First-principles data

r2SCAN+DMFT at 600 K with no U on the anions, paramagnetic predicts that Hf3N12Sc8Ta (space group C2/m) (double counting: following, bands: r2scan, kelvin: 600, wavelength: 633) has an energy of the lowest plasmon by DMFT, for the best-conducting or the mean polarisation of 2.30 eV.